When the gas-phase product complex Hf(N(CH3)2)3I·HN(CH3)2 from the protonolysis Hf(N(CH3)2)4 + HI (singlet state) is calculated with ωB97X-D3(BJ), the H–N distance (bond formed in the reaction) is 1.02 Å and the MBO of the H–N bond that forms in the reaction is 0.94.
We ran ωB97X-D3(BJ) on the gas-phase protolysis Ru(Me-amd)2(CO)2 + (CH3)3CNH2 → Ru((CH3)3CNH)(Me-amd)(CO)2 + HMe-amd (HMe-amd: N,N'-dimethylacetamidine, Me-amd: N,N'-dimethylacetamidinate) and found that its new H–N bond length in the second product is 1.00 Å and its Mayer bond order of the new H-N bond in the second product is 0.97.